Computed values

- tetragonal Ir₂KGe₂ (I4/mmm, no. 139): r2SCAN meta-GGA formation energy -0.35 eV per atom
- LaYAu2 (Amm2): r2SCAN meta-GGA phonon-limited resistivity at 300 K along the best direction 28.32 μΩ cm, ratio of the highest to the lowest resistivity by direction 1.37, phonon-limited resistivity at 77 K by Ziman's formula in r2SCAN 6.74 μΩ cm, rise of the phonon-limited resistivity with temperature at 300 K in r2SCAN 0.343 % per K, Drude lifetime of the electrons at 300 K in r2SCAN 11.7 fs, plasma energy in r2SCAN 3.62 eV
- trigonal Sc₃N₂S (P3̄m1, no. 164): DFT (PBEsol) phonon-limited resistivity at 300 K along the best direction 10.60 μΩ cm, ratio of the highest to the lowest resistivity by direction 5.62, phonon-limited resistivity at 77 K by Ziman's formula 0.56 μΩ cm, rise of the phonon-limited resistivity with temperature at 300 K 0.485 % per K, Drude lifetime of the electrons at 300 K 22.1 fs, plasma energy in PBEsol 3.90 eV
- Al4B6O15 (R3): r2SCAN meta-GGA formation energy -2.88 eV per atom
- orthorhombic Tl₅Sr (Cmmm, no. 65), wavelength: 532, thickness: 10: PBEsol, from the optical spectrum plasma energy of the free electrons 4.71 eV
- BaAl2Si2O8 (C2/c): r2SCAN meta-GGA density 3.37 g/cm³, energy above competing phases -51 meV/atom, cohesive energy 6.45 eV/atom [measured: density = 3.34 g/cm³ (celsian)]
- orthorhombic TaTiNdO₆ (Pmc2₁, no. 26): r2SCAN meta-GGA (remark: without LO-TO splitting) highest zone-center phonon frequency 885 cm⁻¹
- orthorhombic Na₂BeN₄ (Aea2, no. 41): r2SCAN meta-GGA formation energy -0.34 eV per atom
- CoAsO4 (Cmmm): r2SCAN meta-GGA net magnetic moment 0.00 μB per atom
- monoclinic Sn₃Se₂S₄ (C2/m, no. 12): r²SCAN+rVV10 free path beyond which half of the heat is carried at 300 K by the Boltzmann equation in r2SCAN 47.6 nm, mean lattice thermal conductivity with one isotope of each element at 300 K by the Boltzmann equation in r2SCAN 6.96 W/(m K), lattice thermal conductivity in r2SCAN with dispersion forces at 300 K in the best direction 10.4 W/(m K)
- tetragonal NbLiK₂O₄ (I4̄, no. 82): r2SCAN meta-GGA volume 16.2 Å³ per atom
- KZn(CO3)F (P-6): r2SCAN meta-GGA net magnetic moment 0.00 μB per atom